amorphous InGaZnO4, Ga atom (with a share of the trapped electrons; neighbours O at 1.81, 1.86 and 1.92 Å; nearest metal In at 2.59 Å; 2.5 Å from the defect) at interstitial H (charge -1; as a hydroxyl; nearest metals Zn at 2.4 Å, Zn at 2.5 Å, Ga at 2.5 Å, Ga at 2.5 Å and In at 2.8 Å) by DFT-r2SCAN (remark: not checked against measurements; a learned potential made the glass; metals trap two of the electrons, and in HSE06 such forms are almost never as stable as charge +1; without the cell's charged background, about 0.2 eV higher per unit of positive charge; with the core hole its sign may differ) -> initial-state Ga 1s core-level shift (CLS) from the mean Ga binding energy in the defect-free film 0.08 eV, initial-state contribution to the Ga 1s binding energy shift, referenced to the same atom with no defect present 0.13 eV
a-Ga-Zn-O (cation ratio Ga:Zn = 2:1), Ga atom (bonded to 4 O; 3.96 Å from the defect) at interstitial H (charge +1; as a hydroxyl; nearest metals Ga at 2.4 Å, Zn at 2.5 Å, Ga at 2.7 Å, Ga at 2.8 Å and Zn at 2.8 Å) by DFT-r2SCAN (remark: not checked against measurements; a learned potential made the glass; without the cell's charged background, about 0.2 eV higher per unit of positive charge; with the core hole its sign may differ) -> initial-state Ga 1s core-level shift (CLS) from the mean Ga binding energy in the defect-free film 0.28 eV, initial-state contribution to the Ga 1s binding energy shift, referenced to the same atom with no defect present 0.13 eV
amorphous In-Ga-Zn oxide (In:Ga:Zn = 1:3:2), Ga atom (bonded to 4 O; 3.02 Å from the defect) at interstitial H (charge -1; as H on metal; nearest metals Ga at 1.5 Å, Zn at 2.6 Å, Ga at 3.0 Å, Ga at 3.0 Å and Ga at 3.1 Å) by DFT-r2SCAN (remark: not checked against measurements; a learned potential made the glass; usually not the lowest form at this charge; without the cell's charged background, about 0.2 eV higher per unit of positive charge; with the core hole its sign may differ) -> initial-state Ga 1s core-level shift (CLS) from the mean Ga binding energy in the defect-free film -0.41 eV, initial-state contribution to the Ga 1s binding energy shift, referenced to the same atom with no defect present -0.16 eV
amorphous indium gallium zinc oxide with an atomic ratio of In:Ga:Zn = 3:1:2, Ga atom (bonded to 4 O and 1 H; to 5 O without the defect; 1.73 Å from the defect) at an O vacancy holding two H (charge 0; as two H on metals; the missing O was bonded to 1 In, 1 Ga and 2 Zn; nearest metals Zn at 1.9 Å, Ga at 1.9 Å, Zn at 2.2 Å, In at 2.8 Å and Ga at 3.4 Å) by DFT-r2SCAN (remark: not checked against measurements; a learned potential made the glass; with the core hole its sign may differ) -> initial-state Ga 1s core-level shift (CLS) from the mean Ga binding energy in the defect-free film 0.18 eV, initial-state contribution to the Ga 1s binding energy shift, referenced to the same atom with no defect present -0.19 eV
Ga2O3 with an amorphous structure, Ga atom (bonded to 5 O; 2.18 Å from the defect) at an O vacancy holding two H (charge +2; as one H on metal and a hydroxyl; the missing O was bonded to 3 Ga; nearest metals Ga at 1.8 Å, Ga at 1.9 Å, Ga at 2.2 Å, Ga at 2.8 Å and Ga at 2.9 Å) by DFT-r2SCAN (remark: not checked against measurements; a learned potential made the glass; without the cell's charged background, about 0.2 eV higher per unit of positive charge; with the core hole its sign may differ) -> initial-state Ga 1s core-level shift (CLS) from the mean Ga binding energy in the defect-free film 0.68 eV, initial-state contribution to the Ga 1s binding energy shift, referenced to the same atom with no defect present 0.77 eV
a-Ga-Zn-O (cation ratio Ga:Zn = 1:2), Ga atom (bonded to 4 O; 3.85 Å from the defect) at interstitial H (charge +1; as a hydroxyl; nearest metals Ga at 2.4 Å, Zn at 2.4 Å, Zn at 2.4 Å, Zn at 2.7 Å and Zn at 2.9 Å) by DFT-r2SCAN (remark: not checked against measurements; a learned potential made the glass; includes a lasting rearrangement of the glass; without the cell's charged background, about 0.2 eV higher per unit of positive charge; with the core hole its sign may differ) -> initial-state Ga 1s core-level shift (CLS) from the mean Ga binding energy in the defect-free film -0.17 eV, initial-state contribution to the Ga 1s binding energy shift, referenced to the same atom with no defect present -0.05 eV
amorphous In-Ga-Zn oxide (In:Ga:Zn = 1:3:6), Ga atom (bonded to 4 O; 3.90 Å from the defect) at interstitial H (charge -1; as H on metal; nearest metals Zn at 1.7 Å, In at 1.8 Å, In at 2.7 Å, Zn at 3.3 Å and In at 3.4 Å) by DFT-r2SCAN (remark: not checked against measurements; a learned potential made the glass; usually not the lowest form at this charge; without the cell's charged background, about 0.2 eV higher per unit of positive charge; with the core hole its sign may differ) -> initial-state Ga 1s core-level shift (CLS) from the mean Ga binding energy in the defect-free film 0.05 eV, initial-state contribution to the Ga 1s binding energy shift, referenced to the same atom with no defect present -0.07 eV
a-In-Ga-O (cation ratio In:Ga = 2:1), Ga atom (bonded to 5 O; 2.38 Å from the defect) at interstitial H (charge +1; as a hydroxyl; nearest metals Ga at 2.4 Å, In at 2.7 Å, Ga at 2.8 Å, Ga at 3.0 Å and In at 3.2 Å) by DFT-r2SCAN (remark: not checked against measurements; a learned potential made the glass; without the cell's charged background, about 0.2 eV higher per unit of positive charge; with the core hole its sign may differ) -> initial-state Ga 1s core-level shift (CLS) from the mean Ga binding energy in the defect-free film -0.04 eV, initial-state contribution to the Ga 1s binding energy shift, referenced to the same atom with no defect present 0.10 eV
amorphous indium gallium zinc oxide with an atomic ratio of In:Ga:Zn = 1:4:1, Ga atom (bonded to 5 O; to 6 O without the defect; 2.25 Å from the defect) at an O vacancy (charge 0; the missing O was bonded to 3 Ga; nearest metals Ga at 1.5 Å, Ga at 1.7 Å, Ga at 2.3 Å, Ga at 3.1 Å and Zn at 3.1 Å) by DFT-r2SCAN (remark: not checked against measurements; a learned potential made the glass; with the core hole its sign may differ) -> initial-state Ga 1s core-level shift (CLS) from the mean Ga binding energy in the defect-free film 0.49 eV, initial-state contribution to the Ga 1s binding energy shift, referenced to the same atom with no defect present 0.46 eV
amorphous In-Ga-Zn oxide (In:Ga:Zn = 1:1:2), Ga atom (bonded to 4 O; 3.70 Å from the defect) at an O vacancy holding one H (charge +1; as H on metal; the missing O was bonded to 2 Ga and 1 Zn; nearest metals Ga at 1.8 Å, Ga at 2.1 Å, Ga at 3.2 Å, Zn at 3.4 Å and Zn at 3.4 Å) by DFT-r2SCAN (remark: not checked against measurements; a learned potential made the glass; includes a lasting rearrangement of the glass; without the cell's charged background, about 0.2 eV higher per unit of positive charge; with the core hole its sign may differ) -> initial-state Ga 1s core-level shift (CLS) from the mean Ga binding energy in the defect-free film 0.08 eV, initial-state contribution to the Ga 1s binding energy shift, referenced to the same atom with no defect present 0.23 eV
amorphous indium gallium zinc oxide with an atomic ratio of In:Ga:Zn = 2:2:1, Ga atom (bonded to 4 O; 2.77 Å from the defect) at interstitial H (charge +1; as a hydroxyl; nearest metals Zn at 2.5 Å, Zn at 2.7 Å, Ga at 2.8 Å, In at 2.8 Å and In at 2.9 Å) by DFT-r2SCAN (remark: not checked against measurements; a learned potential made the glass; without the cell's charged background, about 0.2 eV higher per unit of positive charge; with the core hole its sign may differ) -> initial-state Ga 1s core-level shift (CLS) from the mean Ga binding energy in the defect-free film 0.05 eV, initial-state contribution to the Ga 1s binding energy shift, referenced to the same atom with no defect present 0.18 eV